## gaseous WFCl2, name: dichlorofluorotungsten
binary-encounter-Bethe (BEB) theory on G0W0 levels//ωB97X-D3(BJ) results
remark: not checked against measurements
peak electron-impact TICS: 13.0 Å²
energy of the electron-impact ionisation cross-section maximum: 74 eV

## gaseous Zn(OSiH3), name: (siloxo)zinc
binary-encounter-Bethe (BEB) theory on Hartree-Fock orbitals with an ωB97M-V threshold results
remark: this method missed its lab check
peak electron-impact TICS: 8.23 Å²

## gaseous SiH2(NEt2)2, name: bis(diethylamino)silane (BDEAS)
binary-encounter-Bethe (BEB) theory on G0W0 levels//ωB97X-D3(BJ) results
remark: this method missed its lab check
peak electron-impact TICS: 32.8 Å²

## gaseous Zn(NH2)2, name: diamidozinc
binary-encounter-Bethe (BEB) theory on G0W0 levels//ωB97X-D3(BJ) results
remark: this method missed its lab check
peak electron-impact TICS: 8.55 Å²

## gaseous WHF5, name: pentafluorohydridotungsten
binary-encounter-Bethe (BEB) theory on G0W0 levels//ωB97X-D3(BJ) results
remark: not checked against measurements
peak electron-impact TICS: 10.2 Å²
energy of the electron-impact ionisation cross-section maximum: 114 eV

## gaseous SF4Cl, name: chlorotetrafluorosulfur
binary-encounter-Bethe (BEB) theory on G0W0 levels//ωB97X-D3(BJ) results
remark: this method missed its lab check
peak electron-impact TICS: 10.5 Å²

## gaseous Rh(OH), name: hydroxorhodium
binary-encounter-Bethe (BEB) theory on G0W0 levels//ωB97X-D3(BJ) results
remark: not checked against measurements
peak electron-impact TICS: 9.91 Å²
energy of the electron-impact ionisation cross-section maximum: 76 eV

## gaseous W(CO)4(py), name: tetracarbonyl(pyridine)tungsten
binary-encounter-Bethe (BEB) theory on G0W0 levels//ωB97X-D3(BJ) results
remark: not checked against measurements
peak electron-impact TICS: 32.4 Å²
energy of the electron-impact ionisation cross-section maximum: 78 eV

## gaseous MoH6, name: molybdenum hexahydride
binary-encounter-Bethe (BEB) theory on G0W0 levels//ωB97X-D3(BJ) results
remark: not checked against measurements
peak electron-impact TICS: 8.89 Å²
energy of the electron-impact ionisation cross-section maximum: 64 eV

## gaseous BMeEt, name: ethyl(methyl)boron
binary-encounter-Bethe (BEB) theory on G0W0 levels//ωB97X-D3(BJ) results
remark: this method missed its lab check
peak electron-impact TICS: 11.6 Å²

## gaseous NFBr2, name: dibromofluoroamine
binary-encounter-Bethe (BEB) theory on Hartree-Fock orbitals with an ωB97M-V threshold results
remark: this method missed its lab check
peak electron-impact TICS: 9.78 Å²

## gaseous GeCl(OH)3, name: chlorotrihydroxygermane
binary-encounter-Bethe (BEB) theory on G0W0 levels//ωB97X-D3(BJ) results
remark: this method missed its lab check
peak electron-impact TICS: 11.8 Å²

## gaseous PH(CF3), name: hydrido(trifluoromethyl)phosphorus
binary-encounter-Bethe (BEB) theory on G0W0 levels//ωB97X-D3(BJ) results
remark: this method missed its lab check
peak electron-impact TICS: 8.49 Å²

## gaseous GaHBr2, name: dibromohydridogallium
binary-encounter-Bethe (BEB) theory on G0W0 levels//ωB97X-D3(BJ) results
remark: this method missed its lab check
peak electron-impact TICS: 11.6 Å²

## gaseous AsH2(OiPr), name: isopropoxyarsine
binary-encounter-Bethe (BEB) theory on G0W0 levels//ωB97X-D3(BJ) results
remark: this method missed its lab check
peak electron-impact TICS: 15.1 Å²

## gaseous GeH(OMe)3, name: trimethoxygermane
binary-encounter-Bethe (BEB) theory on G0W0 levels//ωB97X-D3(BJ) results
remark: this method missed its lab check
peak electron-impact TICS: 17.7 Å²

## gaseous GeCl3(Me-amd), name: trichloro(N,N'-dimethylacetamidinato)germane
binary-encounter-Bethe (BEB) theory on G0W0 levels//ωB97X-D3(BJ) results
remark: this method missed its lab check
peak electron-impact TICS: 28.7 Å²

## gaseous BiPh, name: phenylbismuth
binary-encounter-Bethe (BEB) theory on Hartree-Fock orbitals with an ωB97M-V threshold results
remark: this method missed its lab check
peak electron-impact TICS: 17.4 Å²

## gaseous W(PF3), name: (trifluorophosphine)tungsten
binary-encounter-Bethe (BEB) theory on G0W0 levels//ωB97X-D3(BJ) results
remark: not checked against measurements; a ground state's spin is unsure
peak electron-impact TICS: 13.9 Å²
energy of the electron-impact ionisation cross-section maximum: 76 eV

## gaseous InO(OH), name: hydroxooxoindium
binary-encounter-Bethe (BEB) theory on G0W0 levels//ωB97X-D3(BJ) results
remark: this method missed its lab check
peak electron-impact TICS: 8.35 Å²

## gaseous AlCl(NMe2)2, name: chlorobis(dimethylamido)aluminium
binary-encounter-Bethe (BEB) theory on Hartree-Fock orbitals with an ωB97M-V threshold results
remark: this method missed its lab check
peak electron-impact TICS: 20.9 Å²

## gaseous BMe2(NiPr2), name: (diisopropylamino)dimethylborane
binary-encounter-Bethe (BEB) theory on G0W0 levels//ωB97X-D3(BJ) results
remark: this method missed its lab check
peak electron-impact TICS: 28.6 Å²

## gaseous SnH3(OiPr), name: trihydrido(isopropoxo)tin
binary-encounter-Bethe (BEB) theory on G0W0 levels//ωB97X-D3(BJ) results
remark: this method missed its lab check
peak electron-impact TICS: 15.7 Å²

## gaseous SbH2Br, name: bromodihydridoantimony
binary-encounter-Bethe (BEB) theory on Hartree-Fock orbitals with an ωB97M-V threshold results
remark: this method missed its lab check
peak electron-impact TICS: 9.53 Å²